{"compound": "tantalum mononitride (TaN)", "space_group": "P-6m2", "system": "WC-type, uniaxial tension along [0001], other stress components relaxed", "method": "r2SCAN", "remark": "past the first instability in r2SCAN", "shortest Ta–N bond length at peak stress among bonds present in the unstrained crystal [Å]": 2.53, "length of the longest original Ta–N bond at the stress maximum [Å]": 2.53}
{"compound": "gaseous Ta(NtBu)(NEt2)⁻", "system": "doublet, anion of: (tert-butylimido)(diethylamido)tantalum", "method": "ωB97X-D3(BJ)", "shortest distance from the central tantalum atom to a ligand nitrogen atom [Å]": 1.800, "maximum Ta–N distance (central atom to ligand) [Å]": 2.060, "∠N–Ta–N [°]": 134}